When Sc_Ti in Ti2Ir6B (space group Fm-3m, #225) (1 in 8) is calculated with r2SCAN, the unit-cell edge length a is 7.911 angstrom, the average distance from the impurity site to the 12 nearest atoms is 2.839 angstrom and the per-atom volume change ΔV/V_0 is 0.506 %.